Crystal  Space group  System  Method  Result
chalcopyrite In0.5Ga0.5Sb  -  gap: own, wavelength: 365, period: 100, width: 30, height: 150  r²SCAN with the gap of VASP's r²SCAN, with independent particles  film refractive index at 365 nm 3.98; film k at 365 nm 2.35
YSiTe  P-3m1  -  a learned potential, on a structure that the potential relaxed and DFT didn't  volume of the MLFF-optimized structure without DFT optimization 26.24 Å^3/atom; MLFF formation energy E_form of the MLFF-optimised structure without DFT re-optimisation -0.871 eV per atom; ML-potential decomposition energy (negative if stable, structure relaxed by the potential and not by DFT) 270 meV/atom